First-principles data

Task: estimate the detailed balance with unit sticking on optB88-vdW//rev-vdW-DF2 result for CH3OH adsorbed on Ru(0001) (remark: the same calculation in rev-vdW-DF2 missed its lab check on binding energies).
Answer: log10(kd/s⁻¹) for desorption at 200 °C 8.4, log10(kd/s⁻¹) for desorption at 300 °C 9.6 and log10(kd/s⁻¹) for desorption at 400 °C 10.5